Simulation summary

- C18H24N2O4 (space group P-1): r²SCAN+D3(BJ) (remark: doubtful) me* 3.26 m0
- BeCd4S5 (space group R3m): PET-OMat-S (machine-learned potential) V/N 24 Å3/atom
- Ru4Co2PdNi (space group Amm2): PET-OMat-S (machine-learned potential) (remark: without LO-TO splitting) highest-frequency Γ mode without LO–TO splitting 260 cm^-1
- AlB2-type MgB2 (space group P6/mmm): r2SCAN lowest zone-center optical phonon frequency (negative if imaginary) 342.5 cm^-1
- Ta3Zr2Fe2 (space group C2/m): r²SCAN+SOC DOS within ~0.2 eV of EF 0.822 states/eV per atom
- Mg2NiO4 (space group Imma): r2SCAN (remark: doubtful) directionally averaged hole effective mass (harmonic mean) 2.072 m0
- BaMgS2 (space group Pmmn): r2SCAN shear sound speed (polycrystalline) 2.741 km/s, Debye temperature derived from elastic moduli 309.1 K
- NaLaIn2I6 (space group R3): PBEsol ΔEf -1.2 eV per atom
- Pb4HgSe5 (space group I4/mmm): r2SCAN lattice parameter a 4.348 angstrom, lattice parameter c 30.22 angstrom, ρ 8.281 g/cc, average nearest-neighbor distance 2.906 angstrom
- Cu6GaSb (space group Pmm2): r²SCAN+D3(BJ) DOS within ~0.2 eV of EF 0.259 states/eV per atom
- Ru2RhNi2Ga5 (space group R-3m), +1% uniaxial strain along [0001]: OFR2 V/N 13 Å3/atom
- Sr2SnO4 (space group P21/c): HSE06 ΔEf -2.4 eV per atom
- Ge2N2O (space group Cmc21), +1% uniaxial strain along [010]: PBEsol (remark: without LO-TO splitting) highest-frequency Γ mode without LO–TO splitting 882 cm^-1
- TaPd6Sb (space group P4/mmm): WC (remark: doubtful: it includes the strain energy of another functional's geometry) ΔEf -0.4 eV per atom
- TiNbAs (space group P4/nmm), using the TiNbSb cell parameters: HISS DOS within ~0.2 eV of EF 0.411 states/eV per atom
- Mg2TiS4 (space group P-3m1): MACE-MPA-0 (machine-learned potential) single-crystal elastic constant C44 18.39 GPa, Poisson's ratio (Voigt–Reuss–Hill average) 0.318, isotropic aggregate VP 5.423 km/s, shear sound speed (polycrystalline) 2.803 km/s, Debye temperature derived from elastic moduli 336.4 K
- LaAgW2O8 (space group I-4), uniaxial strain ∥ [110]: +1.5%: MACE-MPA-0 (machine-learned potential) strain energy Es 0.277 meV atom⁻¹, uniaxial stress (tension positive) 0.236 GPa
- Li3NpSe4 (space group Fmmm): HISS magnetic moment 0.2 Bohr magnetons per atom
- CS14 (space group R-3m): r²SCAN+rVV10+SOC directionally averaged hole effective mass (harmonic mean) 2.612 m0
- Co2AlCu (space group P4mm): PET-OMat-S (machine-learned potential) (remark: without LO-TO splitting) highest-frequency Γ mode without LO–TO splitting 316 cm^-1
- IrCoAl2 (space group P4/mmm), +1% (001) biaxial strain: PBEsol magnetic moment 0.1 Bohr magnetons per atom
- RuGa2 (space group Fddd), using the FeGa2 cell parameters: PBEsol (remark: doubtful: the gap is so narrow that the bands may be inverted) me* 2.13 m0
- ZnPb2S2Se (space group C2), using the ZnHg2S2Se cell parameters: PBEsol average nearest-neighbor distance 2.585 angstrom, Pb-site bond length averaged over the 2 nearest neighbours 2.810 angstrom
- La2Pt2SiGe3 (space group Amm2), uniaxial strain ∥ [001]: +3%: PBEsol DOS within ~0.2 eV of EF 0.367 states/eV per atom, uniaxial stress (tension positive) 2.945 GPa
- Mg4Ga2N (space group I41/amd): PBEsol V/N 16 Å3/atom
- CoNi4Ru2Si4 (space group P3m1): HSE06 (remark: doubtful: it includes the strain energy of another functional's geometry) ΔEf -0.3 eV per atom
- Ge5Si7C4 (space group Pm): optPBE-vdW (remark: doubtful: it includes the strain energy of another functional's geometry) ΔEf 0.3 eV per atom
- Y2AlSi (space group Amm2): WC ΔEf -0.7 eV per atom
- Ag4SnSiS2Te4 (space group Cm), +3.6% uniaxial deformation along [010], cell otherwise fixed: PBEsol strain energy Es 6.807 meV atom⁻¹, uniaxial stress (tension positive) 2.266 GPa
- RbAlSe2O8 (space group P-3m1), pressure: 8 GPa: HSE06+BSE EB of the lowest-lying direct exciton 1.482 eV, refractive index at λ = 589 nm from the Bethe–Salpeter equation 1.744
- Mo2C (space group Pnma): SevenNet-l3i5 (machine-learned potential) ΔEf -0.2 eV per atom; vs experiment: Mo2C (hexagonal, P63/mmc): formation enthalpy -11 kcal/mol, or -0.159 eV/atom
- SrGeBr6 (space group Fm-3m): MS2 computed electronic band gap 0.7 eV